DD-PBE0 on HSE06 geometries gives the complex formed by a zinc atom occupying a gallium lattice site and a manganese atom occupying a gallium lattice site (Zn(Ga)–Mn(Ga)) in hexagonal gallium nitride (charge 0, spin 3/2, about Cs symmetry, nucleus: Ga with 4 N at 1.93 to 2.00 Å, 3.18 Å from the atom with the most spin) (remark: the isotropic part lacks core polarization) an A_iso(⁶⁹Ga) of 17.9 MHz and an anisotropic part (A∥ − a_iso)/2 of the ⁶⁹Ga hyperfine interaction of 0.91 MHz.
HSE06 on r²SCAN geometries predicts that a Zn atom (bonded to 4 O; 3.47 Å from the defect) at an O vacancy with one H 4.2 Å away (charge +1; as H on metal; the missing O was bonded to 3 In and 1 Zn; the metals nearest to the vacant site are In at 2.0 Å, In at 2.3 Å, In at 2.5 Å, Zn at 2.6 Å and Zn at 2.6 Å) in In-Zn-O in the amorphous phase (In:Zn at. ratio 1:1) (remark: such values missed their lab check; a learned potential made the glass) has a zinc-67 quadrupolar coupling C_Q of 22.3 MHz.
DFT (r2SCAN) predicts that boron hopping between interstitial positions in molybdenum mononitride in Pnma, No. 62 (kick-out ground state (B substituting for N, the N ejected), highest-energy transition state for 2D diffusion within the (100) plane, 1 N neighbours of B, N atoms pushed off their sites) has a minimum B-N distance of 1.35 angstrom, an off-centre distance of boron from the closest ideal nitrogen site (vacated) of 0.87 angstrom and a B jump distance of 1.67 angstrom.
r²SCAN on r²SCAN+rVV10 geometries predicts that a C atom (in CH3; bonded to 3 H, and to Ge of the surface) of reacted Pt(MeCp)Me3 (split into C8H13Pt (on Ge) and CH3 (on Ge)) on pristine p(2×2)-reconstructed Ge(100) with buckled dimers (surface concentration Γ = 0.78 nm⁻²) (remark: other products may be lower) has a net Bader charge of the carbon atom in the ground state of -0.35 e, a Q_Bader of C (final state, incl. core-hole charge) of -1.21 e and a screening electrons gained by the adsorbate with the core hole (Bader count, which overstates charge transfer) of 0.41.